At the r2SCAN with half a core hole level, an O atom (neighbours Zn at 1.99 Å (which has 4 O), Zn at 2.04 Å (4 O), In at 2.11 Å (4 O), In at 2.23 Å (6 O)) in amorphous In-Ga-Zn oxide (In:Ga:Zn = 2:1:1) (defect-free, quenched sample 8, 1 eV broadening, energy scale calibrated to ZnO's measured peak) (remark: such values missed their lab check; a learned potential made the glass) shows an O K-edge absorption threshold (taken at a cross-section of 0.25 Mb) of 532.18 eV, an O K-edge XAS intensity-weighted average energy (IWAE, 528–548 eV) of 538.25 eV and a photon energy at the only peak of the oxygen K-edge X-ray absorption spectrum of 535.4 eV.